Simulation summary

Q: What does DFT (PBEsol) give for epsilon-Au3In (+2.25% biaxial strain in the (001) plane) (remark: doubtful)?
A: The energy relative to the unstrained cell is 6.712 meV/atom.

Task: estimate the MACE-MPA-0+D3(BJ) (machine-learned potential) result for AlGaN2 in P3m1, #156 (+1.2% uniaxial strain along [0001]).
Answer: energy relative to the unstrained cell 1.741 meV/atom and uniaxial stress, positive in tension 4.252 GPa

Task: estimate the N12 result for In2Ga5PSb6 in R3m (+2.4% uniaxial strain along [0001]).
Answer: energy relative to the unstrained cell 4.516 meV/atom and uniaxial stress, positive in tension 2.158 GPa

Q: What does SevenNet-0+D3(BJ) (machine-learned potential) give for C18H8N4O2 in C2/m, #12 (+2% uniaxial strain along [100], other dimensions held)?
A: The energy relative to the unstrained cell is 0.327 meV/atom and the uniaxial stress, positive in tension is 0.537 GPa.

Q: What does DFT (PBEsol) give for SiSn in P-3m1, #164 (-1% uniaxial strain along [11-20])?
A: The energy relative to the unstrained cell is 0.885 meV/atom and the uniaxial stress, positive in tension is -1.049 GPa.

Q: What does DFT (PBEsol) give for stannite Cu2CdGeSe4 in I-42m, #121 (-1.5% biaxial strain in the (100) plane)?
A: The energy relative to the unstrained cell is 2.187 meV/atom and the mean in-plane stress, positive in tension is -1.005 GPa.

Q: What does DFT (PBEsol) give for monoclinic HfO2 in P21/c (-1.5% biaxial strain in the (001) plane)?
A: The energy relative to the unstrained cell is 7.347 meV/atom and the mean in-plane stress, positive in tension is -6.813 GPa.

Task: estimate the DFT (PBEsol) result for cubic TiS2 in Fd-3m (+2.25% shear strain between [001] and [110]).
Answer: energy relative to the unstrained cell 1.173 meV/atom and shear stress 0.914 GPa

Q: What does PET-MAD-S 1.6 (machine-learned potential) give for Mg2SiO4 in P-3m1, #164 (-2.4% biaxial strain in the (0001) plane, other dimensions held)?
A: The energy relative to the unstrained cell is 10.77 meV/atom and the mean in-plane stress, positive in tension is -7.301 GPa.

Q: What does r2SCAN meta-GGA give for CoIn2 in Fddd, #70 (+1.5% uniaxial strain along [001], other dimensions held)?
A: The energy relative to the unstrained cell is 2.093 meV/atom and the uniaxial stress, positive in tension is 2.490 GPa.

Q: What does MACE-MPA-0 (machine-learned potential) give for BiNbO4 in Cmc21, #36 (-0.75% biaxial strain in the (001) plane)?
A: The energy relative to the unstrained cell is 1.073 meV/atom and the mean in-plane stress, positive in tension is -1.582 GPa.

Q: What does rev-vdW-DF2 give for In3GaSe4 in R3m, #160 (+2% biaxial strain in the (0001) plane, other dimensions held)?
A: The energy relative to the unstrained cell is 5.550 meV/atom and the mean in-plane stress, positive in tension is 1.553 GPa.